Calculations on ScTaFeRu (space group No. 99) with r²SCAN yield a number of electrons in occupied 4d states per Ru atom of 7.4 and a barycentre of the filled part of the Ru 4d band referenced to the Fermi energy of -2.74 eV.

Calculations on Y₂IrTe (space group No. 166) with r²SCAN+rVV10 yield a mean atomic volume of 26.2 Å^3/atom.